Simulation summary

Formula & Symmetry & System & Functional & Mean outward shift of the defect site's first shell of neighbours [Å] & Largest shift of a host atom [Å] \\
\hline
IrCoNi$_{2}$Al$_{4}$ & I4mm, tetragonal & neutral Ni vacancy ($\mathrm{V_{Ni}}$) (14-fold site), 32-atom simulation cell & r2SCAN & -0.025 & 0.062 \\
SnSi$_{7}$C$_{2}$Ge$_{6}$ & Imm2, orthorhombic & neutral Si vacancy ($\mathrm{V_{Si}}$) (next to 2 C and 2 Ge), 32-atom simulation cell & r2SCAN & 0.151 & 0.457 \\
TaMnIrRh & I-4m2, tetragonal & neutral antisite Rh on the Ir sublattice ($\mathrm{Rh_{Ir}}$), 32-atom simulation cell & PBEsol & 0.000 & 0.013 \\
Sr$_{2}$Au$_{4}$ZnGe$_{3}$ & P-4m2, tetragonal & neutral Au vacancy ($\mathrm{V_{Au}}$) (site 2 of 3), 30-atom simulation cell & r2SCAN & 0.004 & 0.157 \\
V$_{2}$NiAu & P4/mmm, tetragonal & neutral Au vacancy ($\mathrm{Vac_{Au}}$), 32-atom simulation cell & r2SCAN & -0.078 & 0.104 \\
CoAg$_{4}$Al$_{3}$ & R3m, rhombohedral & neutral antisite Al on the Ag sublattice ($\mathrm{Al_{Ag}}$) (site 1 of 4), 32-atom simulation cell & PBEsol & 0.008 & 0.025 \\
MgRhCo$_{2}$C & P4/mmm, tetragonal & neutral antisite Mg on the Rh sublattice ($\mathrm{Mg_{Rh}}$), 30-atom simulation cell & PBEsol & 0.056 & 0.084 \\
TiNbNi$_{2}$Si$_{4}$ & P4mm, tetragonal & neutral Si vacancy ($\mathrm{V_{Si}}$) (site 2 of 3), 32-atom simulation cell & r2SCAN & -0.064 & 0.064 \\
rock-salt zinc(II) oxide & Fm-3m, cubic & neutral O vacancy ($\mathrm{V_{O}}$), 32-atom simulation cell & r2SCAN & -0.066 & 0.066 \\
CoPt6Sn & P4/mmm & neutral Sn vacancy, 32-atom cell & r2SCAN & -0.050 & 0.092 \\
BaCaMgTe$_{3}$ & Cmcm, orthorhombic & neutral antisite Ca on the Mg sublattice ($\mathrm{Ca_{Mg}}$), 36-atom simulation cell & HSE06 & 0.163 & 0.188 \\
Sn$_{2}$Ge$_{3}$ & I4$_{1}$, tetragonal & neutral Sn vacancy ($\mathrm{V_{Sn}}$), 30-atom simulation cell & r2SCAN & -0.471 & 0.678 \\
La$_{2}$PdNi$_{4}$Sb$_{3}$ & P-4m2, tetragonal & neutral Sb vacancy ($\mathrm{V_{Sb}}$) (5-fold site), 30-atom simulation cell & r2SCAN & -0.735 & 1.782 \\
Rb2TaSCl5 & I4mm & neutral Cl vacancy (5-fold site), 36-atom cell & r2SCAN & 0.083 & 0.306 \\
Y$_{3}$Sc$_{2}$GaN$_{6}$ & Cm, monoclinic & neutral N vacancy ($\mathrm{V_{N}}$) (next to 1 Sc and 5 Y), 36-atom simulation cell & r2SCAN & 0.078 & 0.121 \\
BaAg$_{2}$VS$_{4}$ & I222, orthorhombic & neutral Ag vacancy ($\mathrm{Vac_{Ag}}$), 32-atom simulation cell & PBEsol & 0.051 & 0.339 \\
Ti$_{4}$MoSi$_{3}$ & Cmmm, orthorhombic & neutral Si vacancy ($\mathrm{V_{Si}}$) (next to 1 Mo, 3 Si and 8 Ti), 32-atom simulation cell & r2SCAN & -0.019 & 0.098 \\
In$_{2}$Ga$_{2}$S$_{3}$Te & P3m1, trigonal & neutral antisite Ga on the Te sublattice ($\mathrm{Ga_{Te}}$), 32-atom simulation cell & r2SCAN+D3(BJ) & 0.083 & 0.112 \\
In2Al2PSb3 & P-4m2 & neutral P vacancy, 32-atom cell & r2SCAN & -0.250 & 0.296 \\
Mg$_{2}$Pt$_{6}$B & P4/mmm, tetragonal & neutral antisite Pt on the Mg sublattice ($\mathrm{Pt_{Mg}}$), 36-atom simulation cell & r2SCAN & 0.009 & 0.065 \\
In4Al2P3As3 & R3 & neutral P-on-As antisite (site 2 of 3), 24-atom cell & r2SCAN & -0.061 & 0.065 \\
Au6AgIn3 & P21/m & neutral In vacancy (next to 1 Ag and 8 Au), 40-atom cell & PBEsol & -0.155 & 0.915 \\
CdSn$_{2}$Te$_{3}$ & I4/mmm, tetragonal & neutral Cd vacancy ($\mathrm{V_{Cd}}$), 30-atom simulation cell & r2SCAN & 0.124 & 0.195 \\
Mg$_{3}$Zn$_{5}$O$_{8}$ & R3m, rhombohedral & neutral Zn vacancy ($\mathrm{V_{Zn}}$) (site 2 of 5), 48-atom simulation cell & r2SCAN & 0.247 & 0.252 \\